DFT results

crystal	system	theory	remark	product energy relative to the separated reactants [eV]
bare (10-10) surface of AlN	etch step *AlCl + HCl(g) → *AlCl-Cl + H (on 1 N) (HCl splitting its H-Cl bond; once the site has reacted with 1 HCl), periodic slab with a lateral area of 0.93 nm²	r2SCAN+rVV10	not checked against measurements; other bonds change too; the product isn't quite the equation's	-2.94